Calculated properties

Compound  Symmetry  System  Functional  Remark  Result
HgSnS$_2$  P$\bar{1}$, triclinic  -  SevenNet-0 (machine-learned potential)  doubtful; without LO-TO splitting  top optical phonon 247 cm⁻¹
CrNaK$_2$H$_6$  Fm$\bar{3}$m, cubic  -  MACE-MPA-0+D3(BJ) (machine-learned potential)  without LO-TO splitting  top optical phonon 1526 cm⁻¹
Al$_4$CrHf  Pmma, orthorhombic  N$_{i}^{0}$ center, calculated in a cell of 24 atoms  PBEsol  -  density of states within about 0.4 eV of the Fermi level 0.528 states/eV per atom; spin polarisation near the Fermi level -5.43 %; net spin moment of the cell 3.343 μB; largest spin moment on one atom 0.836 μB
Hg$_3$SSe$_2$  Cm, monoclinic  Zn$_{Hg}$ center (next to 1 S and 3 Se), 1 in every 18 substituted  PET-MAD-S 1.6 (machine-learned potential)  -  substitution energy -1.2 eV
Zn$_4$CdO$_5$  I$\bar{4}$, tetragonal  (100) surface, film thickness 11.0 Å  WC  -  electron affinity 5.0 eV
ZrHf$_2$S$_4$Te$_2$  P$\bar{3}$m1, trigonal  V$_{Te}^{0}$ center, calculated in a cell of 36 atoms  HSE06+D3(BJ)  -  density of states within about 0.4 eV of the Fermi level 0.197 states/eV per atom
AlCo$_3$Si$_5$  C2/c, monoclinic  (100) surface, film thickness 11.4 Å  PET-OMat-S (machine-learned potential)  -  surface energy 1.6 J/m²
PuIn  P4/mmm  -  HSE06  -  net moment 2.9 μB per atom
AgY$_4$La  P4/mmm, tetragonal  -  mBEEF  doubtful: it includes the strain energy of another functional's geometry  energy of formation -0.1 eV per atom
Ta$_2$Zr$_{13}$Hf$_9$N$_{24}$  P31m, trigonal  middle one of the dopant pairs  PBEsol  doubtful: the reference from which the result counts may be unsound  interaction energy of the pair (negative for attraction) -0.019 eV
WTa$_2$Ge$_3$Si$_3$  C2, monoclinic  Si$_{Ge}^{0}$ center (14-fold site), 27-atom simulation cell, with respect to the elemental phases  MACE-MPA-0 (machine-learned potential)  -  defect formation energy -0.5 eV
VMgO$_3$  Cmcm, orthorhombic  -  HSE06  -  calculated gap between filled and empty levels 4.037 eV; largest spin moment on one atom 0.784 μB
Ni$_9$CaSr$_2$  R3m, rhombohedral  -  r2SCAN  -  density 6.860 g/cm³; mean distance to the nearest neighbour 2.548 Å; lattice constant a 5.067 Å; lattice constant c 24.29 Å; mean distance from Ca to its 16 nearest neighbours 3.056 Å; mean distance from Sr to its 16 nearest neighbours 3.075 Å
TiNb$_2$Ba$_3$O$_9$  P$\bar{3}$m1, trigonal  -  r2SCAN+rVV10  -  density of states within about 0.4 eV of the Fermi level 0.245 states/eV per atom
NiCo$_3$Se$_4$S$_4$  C2/m, monoclinic  -  r2SCAN+rVV10  -  mean distance from Se to its 3 nearest neighbours 2.360 Å; mean distance from S to its 3 nearest neighbours 2.238 Å
Hg5ZnTe6  Pmm2  Ga substituting for Hg (site 1 of 3), 1 in 10  r2SCAN  -  calculated gap between filled and empty levels 0.000 eV